Calculated properties

GGA-PBEsol gives the (10-10) surface of C14 Mg2Y (P63/mmc) (5.2 Å film) a workfunction of 3.40 eV.

GGA-PBEsol gives the (010) surface of MgCd3S2Se2 (Cm) (4.2 Å film) an ionisation energy of 6.04 eV.